Relaxed structures from a DFT study of these cases:
- a Si dangling bond (backed by three Si, a model of the Pb1 centre) with added CH3 near the interface of Si4O5N2 on Si(001)
- a Si dangling bond (backed by three Si, a model of the Pb1 centre) near the interface of Si4O5N2 on Si(001)

They can include metastable forms and reference structures, such as a clean host or a free molecule. Learned potentials proposed many of the starting structures, and made any amorphous part.

A periodic cell (CH8N22O54Si154, charge +1, net moment 1 μB), relaxed in r2SCAN:
239
Lattice="11.5491 0 0 0 11.5491 0 -0.5436 -0.5228 28.8671" pbc="T T T"
O 10.852 7.189 0.094
O 3.306 11.339 0.399
O 0.419 11.404 0.418
Si 10.317 11.425 0.519
Si 9.288 3.839 0.559
O 5.136 6.053 0.633
Si 4.957 11.261 0.638
Si 2.199 3.605 0.675
Si 4.593 7.576 0.715
Si 5.189 3.305 0.82
Si 9.447 7.412 0.974
Si 2.324 7.725 1.235
Si 1.869 11.398 1.233
Si 9.559 1.798 1.824
O 5.664 8.117 1.824
Si 9.592 9.555 1.961
Si 5.5 1.484 2.145
Si 5.47 5.247 2.061
Si 1.79 5.588 2.052
Si 9.379 5.508 2.239
Si 1.858 1.897 2.296
Si 5.592 9.69 2.318
Si 1.89 9.524 2.624
Si 7.593 1.74 3.283
Si 11.352 1.885 3.433
Si 7.397 5.612 3.435
Si 11.399 5.574 3.447
Si 7.67 9.67 3.417
Si 3.653 5.582 3.532
Si 11.336 9.484 3.579
Si 3.731 1.757 3.666
Si 3.803 9.618 3.861
Si 7.517 7.622 4.725
Si 11.363 -0.066 4.827
Si 7.614 -0.044 4.845
Si 7.506 3.667 4.762
Si 11.362 7.508 4.848
Si 11.379 3.726 4.888
Si 3.73 7.524 4.923
Si 3.717 3.717 4.954
Si 3.704 -0.041 5.134
Si 9.488 -0.071 6.238
Si 9.421 3.721 6.193
Si 9.415 7.548 6.167
Si 1.75 7.55 6.21
Si 5.672 7.569 6.221
Si 1.688 -0.093 6.275
Si 5.714 -0.083 6.282
Si 1.754 3.698 6.257
Si 5.663 3.696 6.25
Si 9.455 9.499 7.534
Si 1.738 1.8 7.638
Si 5.655 1.804 7.643
Si 9.465 1.824 7.61
Si 1.757 5.643 7.6
Si 5.667 5.644 7.588
Si 9.429 5.647 7.57
Si 1.724 9.492 7.556
Si 5.637 9.502 7.581
Si 3.694 1.769 8.945
Si 3.71 5.649 8.938
Si 11.366 5.649 8.947
Si 3.663 9.511 8.89
Si 7.553 9.507 8.938
Si 11.369 9.503 8.921
Si 7.558 1.788 8.99
Si 11.379 1.797 8.984
Si 7.55 5.648 8.983
Si 3.668 -0.153 10.301
Si -0.164 -0.146 10.329
Si 7.535 -0.142 10.345
Si -0.162 3.714 10.315
Si 3.693 3.694 10.281
Si 7.535 3.707 10.313
Si -0.163 7.603 10.289
Si 3.669 7.611 10.271
Si 7.542 7.6 10.304
Si 9.453 3.659 11.643
Si 9.474 7.622 11.648
Si 5.59 7.675 11.629
Si 1.771 -0.158 11.704
Si 5.572 -0.148 11.68
Si 9.468 -0.143 11.7
Si 1.781 3.672 11.655
Si 5.604 3.7 11.652
Si 1.756 7.575 11.671
Si 9.489 5.629 12.858
Si 5.537 5.709 12.864
Si 5.565 1.77 13.032
Si 1.759 5.602 12.974
Si 1.752 1.766 13.073
Si 9.451 1.77 13.072
Si 1.809 9.476 13.094
Si 5.618 9.537 13.126
Si 9.455 9.508 13.091
Si 7.52 5.784 14.057
Si -0.208 5.445 14.266
Si 3.693 5.683 14.325
Si 7.484 1.728 14.396
Si -0.147 9.43 14.415
Si -0.178 1.714 14.458
Si 3.676 1.819 14.454
Si 3.715 9.47 14.543
Si 7.559 9.637 14.528
Si 7.32 3.862 15.291
Si -0.123 7.371 15.537
Si 7.524 7.56 15.597
Si -0.184 -0.23 15.825
Si 3.734 -0.094 15.833
Si -0.263 3.618 15.848
Si 3.609 3.814 15.756
Si 3.728 7.483 15.883
Si 7.618 -0.008 16.074
Si 9.058 3.857 16.756
Si 5.619 4.45 16.811
Si 9.482 7.089 16.778
Si 1.68 6.881 16.941
Si 1.746 0.178 17.042
H 1.726 1.676 17.05
Si 5.771 6.806 16.951
Si 1.703 4.372 17.083
Si 5.574 -0.04 17.333
N 9.274 5.432 17.399
Si 9.677 -0.038 17.494
O 8.294 2.765 17.792
O 1.359 7.849 18.233
O 5.354 10.107 18.221
N 5.642 1.344 18.448
O 6.035 3.957 18.355
N 9.765 7.629 18.417
O 10.23 1.12 18.547
O 6.26 6.982 18.507
O 9.467 10.228 18.465
Si 6.893 2.601 18.625
O 1.989 3.695 18.557
Si 9.687 5.998 18.941
Si 1.837 -0.063 19.377
O 11.123 5.424 19.431
Si 9.376 8.928 19.427
N 3.552 -0.113 19.63
O 3.403 8.657 19.573
Si 4.417 9.928 19.566
Si 1.794 8.366 19.697
Si 4.531 1.312 19.814
Si 7.118 7.054 19.885
N 1.035 1.477 19.963
Si 1.916 3.025 20.04
N 7.787 8.654 20.014
Si 10.857 1.318 20.054
O 7.394 2.319 20.128
N 8.457 5.902 20.103
N 1.172 9.982 20.058
N 3.474 2.513 20.591
O 1.333 7.086 20.674
O 7.547 -0.308 20.795
Si 0.424 5.681 20.799
O 10.358 9.015 20.767
O 5.404 9.692 20.824
O 10.588 -0.016 20.917
O 10.139 2.495 20.915
H 6.126 6.822 20.933
O 1.306 4.28 20.969
Si 7.01 9.739 21.07
Si 7.04 1.173 21.247
Si -0.117 10.183 21.183
N 5.36 1.146 21.365
Si 8.98 5.621 21.709
N 10.711 5.831 21.989
H 2.89 0.509 22.104
Si 3.87 1.599 22.096
O 8.584 4.141 22.226
Si 9.235 2.665 22.277
O 7.994 1.627 22.47
O 8.088 6.688 22.542
O 7.326 9.275 22.604
O 0.535 10.361 22.666
Si 7.234 7.818 23.308
O 5.649 7.426 23.354
O 10.153 2.461 23.585
O 3.935 2.027 23.671
H 1.08 4.571 23.703
Si 10.928 6.143 23.667
O 10.807 7.746 23.949
N 0.811 5.387 24.238
Si 0.992 10.876 24.158
H 6.974 4.42 24.257
O 3.242 8.116 24.265
O 2.502 -0.094 24.385
O 9.623 5.545 24.447
O 0.038 0.542 24.608
Si 4.701 7.511 24.659
Si 3.574 1.008 24.93
Si 10.476 1.654 24.944
N 7.834 7.742 24.914
N 7.05 4.947 25.117
N 0.847 9.458 25.106
O 4.555 6.025 25.339
Si 8.337 6.061 25.287
Si 10.863 8.723 25.251
O 4.915 0.243 25.426
O 9.774 9.911 25.381
Si 2.188 8.484 25.459
O 9.2 0.912 25.617
N 5.374 8.593 25.827
Si 1.316 5.488 25.88
O 11.027 2.739 25.996
O 1.794 7.022 26.049
Si 7.055 8.81 26.041
Si 5.684 5.137 26.132
N 7.275 10.534 26.062
O 3.025 1.902 26.167
Si 8.911 10.995 26.242
O 2.443 4.421 26.349
O 10.737 7.806 26.565
O 2.956 9.35 26.583
Si 5.926 -0.096 26.665
N 5.072 3.659 26.775
N 8.787 6.057 26.924
Si 3.382 3.267 27.002
N -0.009 5.223 26.968
Si 4.431 9.084 27.16
O 6.47 1.287 27.322
Si -0.396 3.591 27.351
O 6.223 6.021 27.398
Si 10.382 6.429 27.352
O 7.447 8.338 27.553
H 1.027 7.441 27.772
O 9.301 10.97 27.83
Si 6.063 2.756 27.915
Si 7.575 6.743 27.933
N 5.07 10.524 27.886
O 0.708 2.836 28.247
O 4.296 7.899 28.239
O 9.873 3.575 28.307
H 1.752 8.877 28.379
O 7.414 3.448 28.481
C 1.074 8.069 28.635
N 3.181 3.013 28.736
H 0.1 8.482 28.85

A periodic cell (CH8N22O54Si154, charge +2), relaxed in r2SCAN:
239
Lattice="11.5491 0 0 0 11.5491 0 -0.5436 -0.5228 28.8671" pbc="T T T"
O 10.853 7.189 0.095
O 3.309 11.344 0.414
O 0.419 11.408 0.431
Si 10.317 11.429 0.516
Si 9.287 3.842 0.553
O 5.138 6.054 0.638
Si 4.962 11.267 0.633
Si 2.199 3.604 0.671
Si 4.598 7.578 0.713
Si 5.187 3.304 0.812
Si 9.447 7.412 0.968
Si 2.327 7.727 1.229
Si 1.869 11.4 1.238
Si 9.558 1.802 1.829
O 5.666 8.121 1.824
Si 9.59 9.555 1.964
Si 5.471 5.246 2.062
Si 1.792 5.591 2.059
Si 5.504 1.489 2.15
Si 9.381 5.511 2.239
Si 1.857 1.903 2.306
Si 5.594 9.691 2.323
Si 1.889 9.518 2.63
Si 7.596 1.741 3.286
Si 11.351 1.887 3.436
Si 7.4 5.61 3.434
Si 11.4 5.573 3.447
Si 7.672 9.67 3.421
Si 3.655 5.577 3.533
Si 11.334 9.487 3.58
Si 3.734 1.755 3.666
Si 3.803 9.615 3.863
Si 7.519 7.621 4.727
Si 11.365 -0.066 4.835
Si 7.616 -0.043 4.85
Si 7.508 3.669 4.767
Si 11.365 7.508 4.85
Si 11.379 3.728 4.894
Si 3.732 7.52 4.928
Si 3.716 3.717 4.959
Si 3.704 -0.044 5.138
Si 9.488 -0.072 6.242
Si 9.422 3.721 6.196
Si 1.752 7.549 6.211
Si 9.416 7.548 6.166
Si 5.674 7.569 6.222
Si 1.689 -0.094 6.28
Si 5.716 -0.084 6.284
Si 1.755 3.696 6.26
Si 5.664 3.694 6.251
Si 9.456 9.498 7.535
Si 1.74 1.8 7.642
Si 5.653 1.804 7.645
Si 9.466 1.825 7.612
Si 1.758 5.642 7.601
Si 5.663 5.644 7.588
Si 9.431 5.647 7.569
Si 1.728 9.49 7.56
Si 5.638 9.501 7.582
Si 3.694 1.767 8.948
Si 3.71 5.649 8.938
Si 11.367 5.649 8.946
Si 3.667 9.509 8.893
Si 7.555 9.506 8.938
Si 11.369 9.501 8.921
Si -0.17 1.794 8.984
Si 7.559 1.784 8.989
Si 7.55 5.648 8.979
Si 3.669 -0.153 10.304
Si -0.162 -0.148 10.327
Si 7.535 -0.143 10.343
Si -0.161 3.713 10.311
Si 3.691 3.695 10.28
Si 7.533 3.708 10.308
Si -0.161 7.601 10.286
Si 3.669 7.608 10.272
Si 7.54 7.598 10.301
Si 9.454 3.655 11.638
Si 9.474 7.622 11.644
Si 5.592 7.672 11.63
Si 1.77 -0.16 11.704
Si 5.575 -0.151 11.682
Si 9.469 -0.146 11.696
Si 1.779 3.671 11.656
Si 5.605 3.698 11.65
Si 1.756 7.576 11.671
Si 9.488 5.628 12.851
Si 5.532 5.706 12.862
Si 5.565 1.771 13.03
Si 1.758 5.602 12.969
Si 1.751 1.764 13.07
Si 9.451 1.766 13.066
Si 1.809 9.474 13.094
Si 5.617 9.534 13.125
Si 9.455 9.507 13.087
Si 7.521 5.78 14.057
Si -0.209 5.443 14.264
Si 3.69 5.682 14.326
Si 7.487 1.724 14.396
Si -0.15 9.429 14.416
Si -0.179 1.711 14.458
Si 3.675 1.816 14.454
Si 3.715 9.47 14.543
Si 7.56 9.636 14.527
Si 7.314 3.859 15.287
Si -0.123 7.369 15.533
Si 7.522 7.559 15.592
Si -0.183 -0.232 15.823
Si 3.732 -0.095 15.833
Si -0.261 3.616 15.841
Si 3.606 3.812 15.753
Si 3.727 7.484 15.882
Si 7.617 -0.011 16.072
Si 9.056 3.855 16.759
Si 5.618 4.45 16.812
Si 9.482 7.086 16.78
Si 1.678 6.882 16.945
Si 1.745 0.177 17.046
H 1.72 1.675 17.042
Si 5.77 6.807 16.953
Si 1.703 4.37 17.086
Si 5.573 -0.04 17.337
N 9.274 5.429 17.396
Si 9.68 -0.038 17.5
O 8.29 2.763 17.785
O 1.355 7.853 18.229
O 5.352 10.105 18.217
N 5.64 1.344 18.446
O 6.036 3.956 18.351
N 9.763 7.627 18.414
O 10.23 1.122 18.547
O 6.265 6.981 18.504
O 9.467 10.224 18.46
Si 6.891 2.599 18.627
O 1.988 3.69 18.554
Si 9.685 5.997 18.943
Si 1.837 -0.063 19.383
O 11.123 5.424 19.426
Si 9.375 8.927 19.428
N 3.553 -0.114 19.626
O 3.403 8.655 19.566
Si 4.417 9.926 19.565
Si 1.793 8.365 19.697
Si 4.53 1.311 19.816
Si 7.117 7.054 19.887
N 1.035 1.475 19.962
Si 1.916 3.023 20.042
N 7.787 8.654 20.012
Si 10.857 1.317 20.057
O 7.395 2.318 20.126
N 8.456 5.901 20.103
N 1.172 9.981 20.057
N 3.475 2.513 20.59
O 1.332 7.084 20.669
O 7.547 -0.307 20.791
Si 0.423 5.68 20.798
O 10.36 9.011 20.764
O 5.404 9.69 20.821
O 10.586 -0.02 20.914
O 10.139 2.495 20.915
H 6.121 6.822 20.932
O 1.305 4.279 20.965
Si 7.01 9.739 21.069
Si 7.041 1.173 21.248
Si -0.118 10.181 21.183
N 5.36 1.146 21.365
Si 8.979 5.62 21.71
N 10.711 5.831 21.987
H 2.891 0.51 22.104
Si 3.871 1.599 22.097
O 8.582 4.14 22.225
Si 9.234 2.666 22.279
O 7.995 1.626 22.47
O 8.087 6.689 22.54
O 7.326 9.277 22.604
O 0.535 10.359 22.665
Si 7.234 7.819 23.307
O 5.649 7.428 23.353
O 10.153 2.465 23.586
O 3.936 2.028 23.672
H 1.081 4.571 23.705
Si 10.928 6.144 23.665
O 10.807 7.746 23.95
N 0.812 5.39 24.237
Si 0.992 10.876 24.156
H 6.973 4.421 24.257
O 3.241 8.12 24.267
O 2.503 -0.095 24.384
O 9.624 5.545 24.446
O 0.038 0.542 24.604
Si 4.7 7.514 24.657
Si 3.573 1.007 24.928
Si 10.478 1.655 24.942
N 7.834 7.743 24.914
N 7.049 4.947 25.117
N 0.847 9.459 25.108
O 4.553 6.029 25.341
Si 8.337 6.061 25.285
Si 10.863 8.723 25.25
O 4.915 0.243 25.428
O 9.774 9.911 25.382
Si 2.187 8.486 25.46
O 9.203 0.916 25.62
N 5.375 8.596 25.826
Si 1.316 5.491 25.878
O 11.036 2.737 25.995
Si 7.057 8.812 26.038
Si 5.683 5.141 26.13
O 1.793 7.025 26.054
N 7.278 10.536 26.064
O 3.025 1.899 26.168
Si 8.914 10.997 26.239
O 2.441 4.422 26.352
O 10.737 7.809 26.567
O 2.954 9.351 26.589
Si 5.93 -0.093 26.662
N 5.07 3.662 26.775
N 8.786 6.058 26.924
Si 3.381 3.267 26.994
N -0.009 5.224 26.97
Si 4.432 9.087 27.157
O 6.474 1.289 27.322
Si -0.398 3.593 27.346
Si 10.381 6.431 27.349
O 6.22 6.021 27.4
O 7.446 8.34 27.554
H 1.025 7.451 27.771
O 9.304 10.972 27.831
Si 6.063 2.758 27.908
Si 7.574 6.745 27.927
N 5.07 10.528 27.886
O 4.301 7.905 28.243
O 0.698 2.838 28.256
O 9.866 3.572 28.299
H 1.749 8.887 28.381
O 7.405 3.453 28.491
C 1.071 8.077 28.637
N 3.178 3.012 28.736
H 0.095 8.485 28.855

A periodic cell (CH8N22O54Si154), relaxed in r2SCAN:
239
Lattice="11.5491 0 0 0 11.5491 0 -0.5436 -0.5228 28.8671" pbc="T T T"
O 10.851 7.182 0.083
O 3.304 11.325 0.37
O 0.42 11.393 0.392
Si 10.319 11.413 0.511
Si 9.29 3.829 0.554
O 5.135 6.047 0.617
Si 4.953 11.248 0.633
Si 2.199 3.6 0.67
Si 4.588 7.568 0.708
Si 5.19 3.3 0.818
Si 9.448 7.405 0.97
Si 2.321 7.718 1.228
Si 1.87 11.388 1.217
Si 9.56 1.786 1.809
O 5.66 8.105 1.814
Si 9.595 9.549 1.949
Si 5.468 5.242 2.049
Si 1.788 5.58 2.033
Si 5.494 1.473 2.128
Si 9.377 5.499 2.228
Si 1.861 1.884 2.273
Si 5.589 9.683 2.301
Si 1.892 9.523 2.605
Si 7.59 1.732 3.268
Si 11.355 1.875 3.419
Si 7.394 5.607 3.424
Si 11.4 5.568 3.437
Si 7.668 9.661 3.401
Si 3.651 5.582 3.52
Si 11.34 9.471 3.568
Si 3.728 1.751 3.655
Si 3.804 9.614 3.847
Si 7.505 3.658 4.747
Si 7.516 7.615 4.713
Si 7.611 -0.051 4.829
Si 11.362 -0.074 4.809
Si 11.36 7.5 4.835
Si 3.718 3.712 4.936
Si 11.38 3.715 4.871
Si 3.728 7.524 4.907
Si 3.702 -0.045 5.118
Si 9.488 -0.08 6.222
Si 1.754 3.692 6.244
Si 5.661 3.69 6.238
Si 9.42 3.713 6.179
Si 1.749 7.542 6.199
Si 9.415 7.538 6.157
Si 5.668 7.561 6.21
Si 1.688 -0.101 6.261
Si 5.71 -0.089 6.268
Si 1.72 9.486 7.542
Si 9.453 9.492 7.522
Si 1.735 1.792 7.623
Si 5.657 1.796 7.63
Si 9.462 1.815 7.597
Si 1.757 5.636 7.588
Si 5.67 5.637 7.578
Si 9.426 5.638 7.56
Si 5.637 9.495 7.568
Si 3.692 1.763 8.931
Si 3.71 5.641 8.927
Si 11.366 5.64 8.937
Si 3.66 9.505 8.877
Si 7.552 9.5 8.928
Si 11.368 9.496 8.911
Si 7.556 1.783 8.98
Si 11.378 1.792 8.972
Si 7.549 5.638 8.976
Si -0.167 -0.152 10.32
Si 3.667 -0.16 10.289
Si 7.534 -0.149 10.336
Si -0.164 3.706 10.308
Si 3.694 3.685 10.271
Si 7.536 3.698 10.308
Si -0.165 7.597 10.28
Si 3.669 7.605 10.261
Si 7.543 7.594 10.297
Si 1.781 3.665 11.645
Si 5.603 3.692 11.644
Si 9.452 3.653 11.637
Si 9.474 7.615 11.641
Si 5.59 7.668 11.618
Si 1.771 -0.165 11.692
Si 5.569 -0.155 11.669
Si 9.466 -0.148 11.694
Si 1.755 7.567 11.661
Si 9.489 5.623 12.855
Si 5.54 5.703 12.856
Si 5.565 1.761 13.024
Si 1.76 5.593 12.968
Si 1.751 1.76 13.066
Si 9.45 1.765 13.068
Si 1.808 9.469 13.084
Si 5.618 9.53 13.117
Si 9.455 9.502 13.085
Si 7.52 5.778 14.048
Si -0.207 5.439 14.257
Si 3.696 5.676 14.313
Si -0.178 1.709 14.449
Si 7.481 1.722 14.387
Si 3.676 1.812 14.444
Si -0.146 9.423 14.405
Si 3.714 9.462 14.532
Si 7.558 9.63 14.519
Si 7.322 3.857 15.285
Si -0.123 7.365 15.529
Si 7.524 7.554 15.591
Si 3.609 3.808 15.749
Si -0.185 -0.236 15.817
Si 3.734 -0.101 15.823
Si -0.264 3.611 15.842
Si 3.728 7.475 15.874
Si 7.617 -0.015 16.065
Si 9.059 3.852 16.745
Si 5.619 4.443 16.801
Si 9.483 7.085 16.767
Si 5.77 6.797 16.94
Si 1.682 6.873 16.929
Si 1.746 0.171 17.031
H 1.731 1.669 17.049
Si 1.702 4.365 17.07
Si 5.575 -0.048 17.321
N 9.274 5.427 17.392
Si 9.675 -0.045 17.481
O 8.296 2.761 17.788
O 1.362 7.839 18.226
O 5.354 10.101 18.216
N 5.643 1.337 18.441
O 6.032 3.95 18.35
N 9.768 7.623 18.41
O 10.23 1.113 18.54
O 6.257 6.976 18.501
O 9.468 10.224 18.461
Si 6.893 2.596 18.615
O 1.989 3.692 18.55
Si 9.688 5.992 18.93
Si 1.836 -0.069 19.363
O 11.123 5.417 19.425
Si 9.377 8.923 19.417
N 3.551 -0.119 19.624
O 3.404 8.651 19.571
Si 4.418 9.923 19.558
Si 1.794 8.359 19.688
Si 4.532 1.305 19.804
Si 7.119 7.047 19.873
Si 10.857 1.311 20.043
N 1.036 1.471 19.955
Si 1.916 3.019 20.03
N 7.788 8.648 20.006
N 1.172 9.975 20.048
O 7.393 2.313 20.12
N 8.459 5.896 20.094
N 3.474 2.507 20.583
O 1.333 7.08 20.669
O 7.548 -0.314 20.789
Si 0.425 5.675 20.791
O 10.357 9.01 20.761
O 5.404 9.687 20.817
O 10.59 -0.021 20.911
O 10.139 2.489 20.907
H 6.13 6.816 20.925
O 1.307 4.273 20.963
Si 7.01 9.731 21.06
Si 7.039 1.168 21.237
Si -0.116 10.178 21.173
N 5.359 1.139 21.357
Si 8.981 5.616 21.699
N 10.711 5.824 21.981
H 2.89 0.501 22.095
Si 3.869 1.591 22.086
O 8.584 4.134 22.216
Si 9.235 2.658 22.268
O 7.992 1.622 22.461
O 8.088 6.682 22.532
O 7.326 9.268 22.595
O 0.537 10.355 22.656
O 5.649 7.419 23.343
Si 7.234 7.811 23.3
O 10.153 2.453 23.576
O 3.933 2.021 23.66
H 1.07 4.556 23.696
Si 10.927 6.137 23.659
O 10.809 7.74 23.938
Si 0.993 10.87 24.15
H 6.975 4.414 24.246
N 0.81 5.378 24.227
O 3.243 8.108 24.252
O 2.502 -0.098 24.375
O 9.621 5.54 24.435
O 0.037 0.536 24.597
Si 4.702 7.503 24.651
Si 3.574 1.004 24.923
Si 10.475 1.648 24.937
N 7.834 7.736 24.904
N 7.049 4.94 25.106
N 0.848 9.45 25.095
Si 10.863 8.716 25.242
O 4.556 6.015 25.327
Si 8.336 6.054 25.28
O 4.916 0.237 25.413
Si 2.189 8.476 25.448
O 9.775 9.905 25.368
O 9.199 0.903 25.604
N 5.373 8.584 25.816
Si 1.316 5.479 25.87
O 11.026 2.733 25.986
O 1.794 7.013 26.031
Si 7.054 8.803 26.032
N 7.274 10.527 26.048
Si 5.684 5.128 26.125
O 3.025 1.898 26.156
Si 8.91 10.986 26.235
O 2.445 4.413 26.334
O 10.735 7.796 26.551
O 2.958 9.343 26.568
Si 5.924 -0.104 26.658
N 5.073 3.651 26.765
N 8.787 6.051 26.914
Si 3.382 3.261 27
N -0.01 5.215 26.956
Si 4.432 9.076 27.154
O 6.467 1.281 27.308
Si -0.394 3.582 27.346
Si 10.382 6.421 27.344
O 6.225 6.016 27.383
O 7.449 8.33 27.542
H 1.024 7.423 27.761
O 9.298 10.959 27.818
Si 6.063 2.749 27.913
Si 7.577 6.735 27.928
N 5.071 10.515 27.873
O 0.715 2.829 28.231
O 4.294 7.886 28.225
O 9.875 3.569 28.298
H 1.754 8.861 28.363
O 7.419 3.439 28.464
C 1.074 8.055 28.62
N 3.182 3.01 28.726
H 0.102 8.474 28.834

A periodic cell (CH8N22O54Si154), relaxed in r2SCAN:
239
Lattice="11.5491 0 0 0 11.5491 0 -0.5436 -0.5228 28.8671" pbc="T T T"
O 10.851 7.189 0.093
O 3.305 11.333 0.38
O 0.42 11.401 0.402
Si 10.32 11.42 0.521
Si 9.29 3.836 0.564
O 5.135 6.055 0.626
Si 4.953 11.255 0.643
Si 2.199 3.607 0.681
Si 4.587 7.575 0.717
Si 5.19 3.307 0.828
Si 9.448 7.413 0.98
Si 2.32 7.725 1.237
Si 1.87 11.396 1.227
Si 9.56 1.794 1.819
O 5.657 8.112 1.826
Si 1.788 5.587 2.043
Si 9.596 9.556 1.959
Si 5.494 1.48 2.139
Si 5.468 5.25 2.058
Si 9.377 5.506 2.237
Si 1.861 1.891 2.284
Si 5.589 9.69 2.312
Si 1.892 9.53 2.615
Si 7.59 1.74 3.278
Si 11.356 1.882 3.429
Si 7.394 5.615 3.433
Si 11.4 5.575 3.447
Si 7.668 9.668 3.411
Si 3.652 5.589 3.53
Si 11.341 9.479 3.578
Si 3.729 1.758 3.666
Si 3.804 9.622 3.858
Si 7.516 7.622 4.723
Si 11.363 -0.067 4.819
Si 7.612 -0.044 4.839
Si 7.505 3.666 4.757
Si 11.36 7.507 4.846
Si 3.718 3.719 4.946
Si 11.38 3.722 4.881
Si 3.728 7.531 4.917
Si 3.702 -0.037 5.128
Si 9.489 -0.072 6.232
Si 5.662 3.697 6.248
Si 9.421 3.721 6.189
Si 1.749 7.55 6.209
Si 9.415 7.546 6.167
Si 5.669 7.568 6.22
Si 1.688 -0.093 6.271
Si 5.711 -0.081 6.279
Si 1.754 3.699 6.254
Si 9.454 9.499 7.532
Si 1.736 1.799 7.633
Si 5.657 1.803 7.64
Si 9.463 1.822 7.607
Si 1.757 5.643 7.599
Si 5.671 5.645 7.588
Si 9.427 5.645 7.57
Si 1.72 9.493 7.552
Si 5.637 9.502 7.578
Si 3.693 1.771 8.941
Si 3.71 5.648 8.937
Si 11.366 5.647 8.947
Si 3.66 9.512 8.887
Si 7.553 9.508 8.938
Si 11.368 9.503 8.921
Si 7.557 1.79 8.99
Si 11.379 1.799 8.982
Si 7.549 5.646 8.986
Si 3.668 -0.153 10.299
Si -0.166 -0.145 10.33
Si 7.534 -0.142 10.346
Si -0.164 3.713 10.318
Si 3.695 3.693 10.282
Si 7.537 3.705 10.318
Si -0.165 7.604 10.29
Si 3.669 7.613 10.271
Si 7.543 7.601 10.307
Si 9.453 3.661 11.648
Si 5.59 7.675 11.628
Si 1.772 -0.157 11.703
Si 5.57 -0.147 11.679
Si 9.466 -0.141 11.704
Si 1.781 3.672 11.655
Si 5.604 3.699 11.654
Si 1.756 7.574 11.671
Si 9.474 7.622 11.651
Si 9.49 5.63 12.865
Si 5.541 5.71 12.867
Si 5.566 1.768 13.035
Si 1.76 5.601 12.978
Si 1.751 1.767 13.076
Si 9.45 1.772 13.078
Si 1.808 9.476 13.094
Si 5.618 9.537 13.128
Si 9.456 9.509 13.095
Si 7.52 5.785 14.059
Si -0.207 5.446 14.267
Si 3.696 5.683 14.324
Si 7.482 1.73 14.397
Si -0.146 9.431 14.416
Si -0.178 1.716 14.46
Si 3.677 1.82 14.454
Si 3.715 9.47 14.542
Si 7.558 9.637 14.53
Si 7.323 3.864 15.296
Si -0.123 7.373 15.54
Si 7.525 7.561 15.602
Si -0.185 -0.229 15.828
Si 3.735 -0.093 15.834
Si 3.61 3.815 15.759
Si -0.264 3.618 15.853
Si 3.729 7.482 15.885
Si 7.618 -0.007 16.076
Si 9.06 3.858 16.756
Si 5.62 4.45 16.812
Si 9.483 7.091 16.777
Si 1.682 6.88 16.939
Si 1.746 0.178 17.041
Si 5.771 6.804 16.95
H 1.731 1.677 17.059
Si 1.703 4.372 17.081
Si 5.576 -0.041 17.331
N 9.274 5.434 17.403
Si 9.675 -0.038 17.492
O 8.296 2.768 17.799
O 1.363 7.847 18.236
O 5.354 10.108 18.226
O 6.033 3.957 18.361
N 9.768 7.63 18.421
N 5.644 1.344 18.452
O 6.257 6.983 18.512
O 9.468 10.231 18.471
O 10.23 1.119 18.551
Si 6.894 2.603 18.625
O 1.989 3.7 18.561
Si 9.688 5.999 18.941
Si 1.836 -0.062 19.373
O 11.123 5.424 19.435
Si 9.377 8.929 19.427
N 3.552 -0.112 19.634
O 3.404 8.658 19.582
Si 4.418 9.93 19.568
Si 1.794 8.365 19.698
Si 4.532 1.312 19.814
Si 7.119 7.054 19.884
N 1.036 1.478 19.966
Si 1.917 3.026 20.04
N 7.788 8.655 20.016
Si 10.858 1.318 20.054
O 7.393 2.32 20.131
N 8.459 5.903 20.105
N 1.172 9.982 20.059
N 3.474 2.513 20.594
O 1.333 7.086 20.679
O 7.548 -0.307 20.799
Si 0.425 5.681 20.802
O 10.357 9.017 20.771
O 5.404 9.693 20.828
O 10.59 -0.014 20.922
O 10.139 2.495 20.918
H 6.13 6.823 20.936
O 1.307 4.28 20.974
Si 7.011 9.738 21.071
Si 7.039 1.175 21.248
Si -0.116 10.184 21.184
N 5.359 1.146 21.368
Si 8.98 5.622 21.709
N 10.711 5.831 21.991
H 2.89 0.506 22.105
Si 3.869 1.597 22.096
O 8.584 4.141 22.226
Si 9.235 2.665 22.279
O 7.993 1.628 22.471
O 8.088 6.689 22.543
O 7.326 9.275 22.606
O 0.538 10.361 22.667
Si 7.234 7.817 23.31
O 5.649 7.426 23.354
O 10.152 2.461 23.587
O 3.933 2.028 23.67
H 1.07 4.564 23.706
Si 10.927 6.144 23.669
O 10.808 7.747 23.946
N 0.81 5.385 24.237
Si 0.993 10.877 24.16
H 6.976 4.42 24.256
O 3.243 8.115 24.263
O 2.502 -0.091 24.385
O 9.622 5.546 24.446
O 0.037 0.543 24.606
Si 4.702 7.51 24.661
Si 3.575 1.011 24.933
Si 10.475 1.654 24.947
N 7.834 7.742 24.914
N 7.049 4.947 25.116
N 0.847 9.457 25.106
O 4.556 6.022 25.337
Si 8.336 6.061 25.291
Si 10.862 8.722 25.251
O 4.916 0.244 25.423
O 9.774 9.911 25.377
Si 2.188 8.482 25.459
O 9.199 0.909 25.614
N 5.373 8.591 25.826
Si 1.316 5.486 25.881
O 11.027 2.739 25.996
O 1.794 7.02 26.042
Si 7.054 8.81 26.042
Si 5.684 5.135 26.134
N 7.274 10.534 26.058
O 3.025 1.905 26.166
Si 8.91 10.992 26.245
O 2.445 4.42 26.345
O 10.735 7.802 26.56
O 2.958 9.35 26.579
Si 5.924 -0.096 26.668
N 5.073 3.658 26.775
N 8.787 6.057 26.924
Si 3.382 3.268 27.01
N -0.01 5.221 26.965
Si 4.432 9.084 27.164
O 6.468 1.288 27.318
Si -0.394 3.589 27.356
O 6.225 6.024 27.393
Si 10.382 6.428 27.354
O 7.449 8.337 27.552
H 1.022 7.434 27.77
O 9.299 10.965 27.828
Si 6.063 2.756 27.923
Si 7.576 6.742 27.938
N 5.071 10.523 27.883
O 0.715 2.836 28.242
O 4.296 7.895 28.235
O 9.874 3.576 28.307
H 1.751 8.871 28.373
O 7.419 3.446 28.474
C 1.073 8.065 28.63
N 3.182 3.017 28.736
H 0.101 8.482 28.845
